Simulation summary

clean Mo(110), surface Mo atom (bonded to 10 Mo, and to 2 C of the adsorbate; 0.1 Å above the adsorbate-free surface's top heavy atom) beside intact adsorbed PhSH, 0.89 nm⁻² coverage | r2SCAN ΔSCF on r2SCAN+rVV10 geometries (remark: its lab check passed, but had no case like this; at best metastable, as a reacted form is lower) | Fermi-referenced Mo 3d5/2 XPS binding energy calibrated to a single measured peak: 227.76 eV | Mo 3d5/2 CLS relative to the substrate component: -0.14 eV | Mo 3d5/2 XPS shift due to initial-state effects, measured from the substrate's own peak: -0.03 eV | relaxation contribution to the Mo 3d5/2 chemical shift with respect to the substrate peak: -0.11 eV